## amorphous InGaZnO$_4$ (a-InGaZnO$_4$), Ga atom (bonded to 5 O; 3.75 Å from the defect) at interstitial H (charge -1; as H on metal; nearest metals Ga at 1.6 Å, In at 2.1 Å, In at 2.7 Å, Zn at 3.3 Å and In at 3.4 Å)
DFT-r2SCAN results
remark: such values missed their lab check; a learned potential made the glass; usually not the lowest form at this charge
quadrupole coupling C_Q of ⁷¹Ga: 31.6 MHz
field-gradient asymmetry η: 0.34